Computed values

Formula & Space group & Case & Functional & Remark & Result \\
\hline
MgTeSe4 & P2/c & - & r²SCAN & - & formation energy from the elements -0.31 eV atom⁻¹ \\
trigonal Sn2HfSc3N2 & P3m1, no. 156 & - & WC & - & computed VBM–CBM gap 0.00 eV \\
rhombohedral Al3NiW2 & R-3m, no. 166 & -4.5% uniaxial strain along [0001] & r²SCAN & - & average Poisson strain 1.141 % \\
orthorhombic NiTiGe & Pnma, no. 62 & - & r²SCAN & - & distance from titanium to the furthest atom in its first coordination sphere 2.984 Å \\
hexagonal AlW & P63/mmc, no. 194 & on the lattice of TaAl & GGA-PBEsol & - & (ρλ)_ab 8.249 10⁻¹⁶ Ω m²; bulk resistivity × MFP, c direction 7.379 10⁻¹⁶ Ω m² \\
orthorhombic Si4GeSn3 & Cmm2, no. 35 & - & PET-MAD-S 1.6 (machine-learned potential) & - & mean atomic volume 25.6 Å3/atom \\
cubic Zr3ScN & Pm-3m, no. 221 & - & GGA-PBEsol & without LO-TO splitting & maximum zone-center phonon frequency (no LO-TO splitting) 497 1/cm \\
tetragonal In2TeSe & P4mm, no. 99 & - & optB88-vdW & - & lowest zone-center optical phonon frequency (negative if imaginary) 35.87 1/cm \\
orthorhombic V4C3O & Cmmm, no. 65 & - & PET-OMAD-S (machine-learned potential) & - & shear modulus (VRH average) 159.8 GPa; Hill-averaged Young's modulus 400.3 GPa; Poisson's ratio from the Hill-averaged bulk and shear moduli 0.252; isotropic aggregate VP 8.947 km/s; shear sound speed (polycrystalline) 5.149 km/s; Debye temperature (elastic) 824.3 K \\
hexagonal SnMgS2 & P63mc, no. 186 & - & r²SCAN0 & - & computed Eg^dir 3.296 eV \\
monoclinic PbCd2MgSSe3 & Pm, no. 6 & - & LDA & - & computed Eg^dir 1.488 eV \\
monoclinic ScLuCF2 & C2/m, no. 12 & - & HSE06+D3(BJ) & - & me* 0.61 m0 \\